First-principles data

BiSbSeTe2, sheet, +3.2% uniaxial strain in its plane, at right angles to a shortest lattice vector by DFT-PBE → directional harmonic mean hole mass ⟨1/m_h*⟩⁻¹ 0.515 m₀, strain energy 5.786 meV atom⁻¹, uniaxial stress (tension positive) 1.822 N/m